DFT results

HSE06 on r2SCAN geometries gives CdTe (F-43m) with Sb on 6.25% of the Te sites (9.0×10²⁰ cm⁻³) (periodic array of neutral dopants, at the undoped r2SCAN+rVV10 lattice, no spin-orbit coupling) (remark: not checked against measurements) a mean energy of the lowest Sb p level in the valence band (above the valence band edge) of -0.600 eV, a bottom of the lowest Sb p level in the valence band (above the valence band edge) of -0.600 eV, a top of the lowest Sb p level in the valence band (above the valence band edge) of -0.600 eV, a filling of the lowest Sb p level in the valence band of 100 % and a share on Sb of the lowest Sb p level in the valence band of 35 %.